{"compound": "SiMe4 adsorbed on Ru(0001), with a full layer of H in fcc hollows", "system": "molecular adsorbate, areal density 0.99 nm⁻²", "method": "r2SCAN+rVV10", "shortest adsorbate-surface H(ads)···Ru(surf) contact (non-bonded) [Å]": 3.06}